When an O atom (bonded to 2 In and 1 Ga; 2.69 Å from the defect) at an O vacancy (charge 0; the missing O was bonded to 1 In and 2 Ga; nearest metals Ga at 1.5 Å, In at 1.7 Å, Ga at 2.5 Å, Zn at 3.3 Å and In at 3.4 Å) in amorphous InGaZnO4 of low density (5.53 g/cm³) is calculated with HSE06 on r2SCAN geometries (remark: such values missed their lab check; a learned potential made the glass), the ¹⁷O quadrupolar coupling constant C_Q is 5.30 MHz.